Simulation summary

- tetragonal ZrTiAg in I4mm, uniaxial [100] strain of -2%: PET-OMat-S (machine-learned potential) volume per atom 19.2 Å³ per atom
- cubic Rb2CsIrO6 in Fm-3m: HSE06 calculated minimum vertical band gap 1.482 eV, median optical transition energy 2.996 eV